Calculated properties

| compound | symmetry | method | result |
|---|---|---|---|
| K3LaCe2S6 | No. 12 | r2SCAN+rVV10 | formation energy -2.16 eV/atom |
| Ge | P42/mnm | r²SCAN | nearest neighbours (Ge–Ge) 2.46 Å |
| Mg7In12Ga | R-3 | r²SCAN | formation energy -0.06 eV/atom |
| scheelite-type NH4ReO4 | - | r2SCAN+rVV10 | electrons per atom (filled shells, N 2p) 4.2; band centre from the valence band top (filled shells, N 2p) -5.92 eV; electrons per atom (filled shells, H 1s) 0.4; band centre from the valence band top (filled shells, H 1s) -6.13 eV; electrons per atom (filled shells, Re 5d) 3.9; band centre from the valence band top (filled shells, Re 5d) -3.77 eV |